| Compound | Symmetry | Case | Method | Result |
|---|---|---|---|---|
| Zr2CuP2 | P63/mmc | - | AM05 | computed energy band gap 0.00 eV |
| lutetium monogermanide | Cmcm | - | optB88-vdW | average volume per atom 21.6 A^3/atom |
| AuPtAg4 | P-3m1 | 2 + 2 superlattice | PET-MAD-S 1.6 (machine-learned potential) | formation energy per atom -0.03 eV atom⁻¹ |
| SrAgAu4 | P-6m2 | - | PBEsol | average volume per atom 20.6 A^3/atom |
| 2H delafossite cuprous aluminate | - | - | r²SCAN | computed energy band gap 2.26 eV |
| AlSe | I4/mmm | - | PBE0 | computed energy band gap 1.39 eV |
| Mo2ZnMnO8 | P-1 | 2 + 2 superlattice | r²SCAN | electron effective mass m* 1.50 mₑ |
| K6OSeS | P3m1 | 1 + 1 superlattice | AM05 | computed energy band gap 1.82 eV |